Simulation summary

[r²SCAN] Zr2AgZn6 (P6/mmm), (10-10) surface, 13.1 Å film: work function = 4.34 eV
[LDA] In2GaAlN4 (I-4), Cd(In) center (site 1 of 2), doped with 25% cadmium: net spin moment of the cell = 0.938 μB, largest spin moment on one atom = 0.280 μB
[PBEsol+DMFT] Co5BSi2 (I4/mcm), (1 0 1) surface, 3.8 Å thin film: calculated band gap = 0.00 eV
[LDA] SiP2 (silicon diphosphide), ultrathin sheet: calculated widest gap near the Fermi level = 1.462 eV, calculated gap between filled and empty levels = 1.462 eV